First-principles data

r²SCAN run on diamond-cubic Ge (space group Fd-3m), P on Ge's site, at the measured lattice, charge +1 (remark: such values missed their lab check; one k-point can split like atoms by about 0.3 eV) finished: initial-state Ge 2p binding-energy shift from the perfect crystal (mean over 4 atoms 2.4 Å from the defect's centre) = 0.65 eV, initial-state Ge 2p binding-energy shift from the perfect crystal (mean over 11 atoms 4.0 Å from the defect's centre) = 0.25 eV
r2SCAN+rVV10 run on AlMe2Cl adsorbed on amorphous HfO2 with 6.7 OH per nm², adsorbed without dissociation, 0.84/nm² (remark: one small patch, and a learned potential made the glass) finished: shortest bond from adsorbate Al to surface O = 1.83 Å, shortest hydrogen bond (O-H···Cl, from the surface's H to the acceptor) = 2.15 Å, largest change in Al-Cl bond length on adsorption = 0.148 Å, largest change in Al-C bond length on adsorption = 0.025 Å
ωB97M-V/SMD//B3LYP-D4 with 12 explicit outer waters and a learned potential's vibrations run on aqueous conversion of [TiOCl3(OH)]²⁻ (square pyramidal, singlet) to [TiOCl3(OH)(H2O)]²⁻ (octahedral, singlet), balanced with H2O(l) (remark: not checked against measurements; unsure by about 10 kJ/mol) finished: standard Gibbs energy change at 25 °C = 4.0 kJ/mol
B2GP-PLYP-D3(BJ)//ωB97X-D3(BJ) run on gas-phase dissociative electron attachment e⁻ + Ga(MeCp) → Ga + MeCp⁻ (remark: not checked against measurements) finished: thermochemical threshold energy at 0 K = 1.98 eV
transition-state theory on HSE06-D3(BJ)//r2SCAN+rVV10 run on a-Si3N4 surface bearing 4.3 NH2 groups and 4.3 NH groups per nm², RuO4 adsorbed on a full inhibitor layer of hexafluoroacetylacetone (enol) (bound by Hhfac + NH2* → C5HO2F6* + NH3; 1.7 per nm²), less one molecule per cell,, supercell area 1.16 nm², p_gas = 10 Pa (remark: not checked against measurements; one patch of a glass that a learned potential made; the slab has a lower form; with estimated vibrations) finished: log10 of the equilibrium fractional coverage by the intact molecule, ignoring reactions (250 °C) = -5.9
HSE06 ΔSCF on r2SCAN geometries run on low-density non-crystalline InGaZnO4 (mass density 5.53 g/cm³), O atom (of a hydroxyl; neighbours Zn at 1.93 Å (which has 4 O), Ga at 1.96 Å (5 O); H at 0.981 Å; 0.98 Å from the defect) at interstitial H (charge -1; as a hydroxyl; nearest metals Ga at 2.4 Å, Zn at 2.5 Å, Zn at 2.5 Å, Zn at 2.9 Å and Ga at 3.1 Å) (remark: a learned potential made the glass; it may ionize in a larger cell; metals trap two of the electrons, and in HSE06 such forms are almost never as stable as charge +1; includes a lasting rearrangement of the glass; without the cell's charged background, about 0.2 eV higher per unit of positive charge) finished: core-level O 1s binding-energy shift (relative to its element's mean in the defect-free film) = 0.77 eV
harmonic transition-state theory on RPBE//rev-vdW-DF2 run on reaction Ti(CH3CH(CH3)OH)(CH3CH(CH3)O)3(NH2)* → Ti(CH3CH(CH3)O)3(NH2)* + CH3CH(CH3)OH* on N/Ti-terminated TiN(100) finished: log10 of the forward rate constant in s⁻¹ (200 °C) = 8.5, log10 of the forward rate constant in s⁻¹ (300 °C) = 9.5, log10 of the forward rate constant in s⁻¹ (400 °C) = 10.1, log10 of the backward rate constant in s⁻¹ (300 °C, per site at unit coverages) = 5.6
r²SCAN run on copper (space group No. 225), freestanding 0.88-nm-thick (110)-oriented thin film, 7 atomic layers thick, [1-10] transport direction, T = 300 K (remark: not checked against measurements) finished: ballistic conductance per width = 14.0 G₀/nm, ballistic conductance per cross-sectional area = 1.23 ×10¹⁵ S/m², ratio to the bulk's ballistic conductance per area = 1.04, ratio to the bulk's conductivity (at the same constant relaxation time) = 1.01
LAK on r2SCAN geometries run on a-InGaZnO (In:Ga:Zn = 3:1:2), O atom (bonded to 2 In and 2 Ga at 1.91 to 2.28 Å), quenched sample no. 2, free of defects (remark: such values missed their lab check; a learned potential made the glass) finished: quadrupole coupling C_Q of ¹⁷O = -2.55 MHz
r2SCAN + T-matrix and Boltzmann transport run on cubic diamond (carbon), substitutional cadmium atom, q = +1, 2S = 3, no scattering by free electrons or holes (remark: this method missed its lab check on dopants that give free carriers; leaves out scattering by the defect's spin or reorientation) finished: lattice thermal conductivity at 300 K (1e17 defects/cm³) = 2320 W/(m K), lattice thermal conductivity at 300 K (1e18 defects/cm³) = 2170 W/(m K), lattice thermal conductivity at 300 K (1e19 defects/cm³) = 1500 W/(m K), lattice thermal conductivity at 300 K (1e20 defects/cm³) = 493 W/(m K)
r2SCAN+rVV10 run on HF-modified wurtzite ZnO(10-10) (3.0 molecules/nm² adsorbed on the clean surface), surface area of 1.34 nm² per cell (remark: from a provisional projection) finished: mean ICOHP of the intact back bonds to Zn before the modification (surface O bonded to 1 H of the added atoms) = -2.56 eV, mean ICOHP of the intact back bonds to Zn after the modification (surface O bonded to 1 H of the added atoms) = -1.82 eV
HSE06-D3(BJ)//r2SCAN+rVV10 run on slab of Si(110) whose top-layer atoms are each capped with one H, etch step (*Si)(*SiH)2Si(OH) + H2O(g) + NH3(g) → (*Si)(*SiH)Si(OH)2 + *SiH2 + NH3(g) (H2O breaking the Si-Si chain bond, with NH3 as the proton's relay), simulation cell of 1.25 nm² (remark: its k-points omit Γ, so the gap may be too wide) finished: calculated gap of the thin slab with its surface states (before the step) = 2.51 eV, highest occupied level of the slab (before the step, relative to vacuum) = -5.63 eV, lowest unoccupied level of the slab (before the step, relative to vacuum) = -3.12 eV, calculated gap of the thin slab with its surface states (at the transition state) = 2.33 eV, calculated gap of the thin slab with its surface states (after the step, with any gaseous product gone) = 2.50 eV, highest occupied level of the slab (after the step, with any gaseous product gone, relative to vacuum) = -5.33 eV